Simulation summary

Q: What does PET-OMat-S (machine-learned potential) give for tetragonal Cu9 Mn1 Nb2 (P4/mmm) (remark: not the ground state)?
A: The lowest zone-center optical phonon frequency (negative if imaginary) is -38.24 1/cm.

Q: What does MACE-MPA-0 (machine-learned potential) give for tetragonal Cd4 O5 Sn1 (I4)?
A: The lowest zone-center optical phonon frequency (negative if imaginary) is 37.76 1/cm.

Q: What does DFT-PBEsol give for CuAsN2 (I-42d)?
A: The lowest zone-center optical phonon frequency (negative if imaginary) is 94.50 1/cm.

Q: What does PET-OMat-S (machine-learned potential) give for HfMnRhRu (P-42m)?
A: The lowest zone-center optical phonon frequency (negative if imaginary) is 81.33 1/cm.

Task: estimate the DFT-PBEsol result for tetragonal Ge1 Rh4 Sc2 Sn1 (P4/nmm).
Answer: lowest zone-center optical phonon frequency (negative if imaginary) 66.12 1/cm

Task: estimate the EAM (force field) result for cubic Ag3 Pt1 (Pm-3m).
Answer: lowest zone-center optical phonon frequency (negative if imaginary) 103.0 1/cm

Q: What does DFT-PBEsol give for cubic La3 Pb1 Ru1 (Pm-3m)?
A: The lowest zone-center optical phonon frequency (negative if imaginary) is 31.67 1/cm.

Task: estimate the PET-OMat-S (machine-learned potential) result for cubic In2 Zn1 (Fm-3m).
Answer: lowest zone-center optical phonon frequency (negative if imaginary) 93.90 1/cm

Task: estimate the DFT-PBEsol result for InFeGaF6 (C2).
Answer: lowest zone-center optical phonon frequency (negative if imaginary) -51.90 1/cm

Q: What does DFT-PBEsol give for cubic Co1 Fe4 Rh1 (F-43m)?
A: The lowest zone-center optical phonon frequency (negative if imaginary) is 95.35 1/cm.

Task: estimate the DFT (LDA) result for cubic B1 Pd6 Sc2 (Fm-3m).
Answer: lowest zone-center optical phonon frequency (negative if imaginary) 87.99 1/cm

Task: estimate the rVV10 result for C12H6Se6 (C2/c) (at 4 GPa).
Answer: lowest zone-center optical phonon frequency (negative if imaginary) 48.43 1/cm

Task: estimate the DFT-PBEsol result for trigonal C1 O2 Ti6 (P-31m).
Answer: lowest zone-center optical phonon frequency (negative if imaginary) 167.9 1/cm

Q: What does MACE-MPA-0 (machine-learned potential) give for cubic Pd7 V1 (Fm-3m)?
A: The lowest zone-center optical phonon frequency (negative if imaginary) is 39.45 1/cm.

Task: estimate the DFT-PBEsol result for CuFe2Se4 (C2/m).
Answer: lowest zone-center optical phonon frequency (negative if imaginary) 81.26 1/cm

Q: What does DFT-PBEsol give for trigonal Al2 B2 P3 Sb1 (P3m1)?
A: The lowest zone-center optical phonon frequency (negative if imaginary) is 17.44 1/cm.

Task: estimate the rVV10 result for triclinic C4H5PO4S (P-1).
Answer: lowest zone-center optical phonon frequency (negative if imaginary) 46.96 1/cm

Task: estimate the PET-OMat-S (machine-learned potential) result for orthorhombic In3 Ti2 (Fdd2).
Answer: lowest zone-center optical phonon frequency (negative if imaginary) 53.16 1/cm

Q: What does PET-MAD-S 1.6 (machine-learned potential) give for rhombohedral Hg4 Se2 Sn1 Te3 (R3m)?
A: The lowest zone-center optical phonon frequency (negative if imaginary) is -50.50 1/cm.

Task: estimate the MACE-MPA-0+D3(BJ) (machine-learned potential) result for monoclinic Br2 H2 O1 S1 Zr2 (Pm).
Answer: lowest zone-center optical phonon frequency (negative if imaginary) 107.4 1/cm

Task: estimate the PET-OMat-S (machine-learned potential) result for tetragonal Mn1 P2 Sr1 V1 (I-4m2).
Answer: lowest zone-center optical phonon frequency (negative if imaginary) 111.7 1/cm

Task: estimate the DFT-PBEsol result for tetragonal Al1 Cd1 Mg6 (P4/mmm).
Answer: lowest zone-center optical phonon frequency (negative if imaginary) 84.28 1/cm

Task: estimate the PET-OMat-S (machine-learned potential) result for cubic In1 Ir1 Mg1 Ni1 (F-43m).
Answer: lowest zone-center optical phonon frequency (negative if imaginary) 122.7 1/cm

Q: What does MACE-MPA-0 (machine-learned potential) give for tetragonal Cu1 Ge2 Ni1 Y1 (I-4m2)?
A: The lowest zone-center optical phonon frequency (negative if imaginary) is 51.94 1/cm.